Computed values

low-cristobalite SiO₂(101) (single-silanol coverage: 4.9 nm⁻²), band of the Si-O stretch of OH bonded to Si (2 modes per cell) at the reacting site after the step O-HfCl3* + NH3 → O-HfCl2(NH2)* + HCl (earlier: HfCl4 binds at O-H and loses Cl as HCl), 1.6 nm² cell by PBEsol (remark: another conformer than in r2SCAN+rVV10; the product may have lower forms) -> bond length averaged over the stretching bonds 1.619 angstrom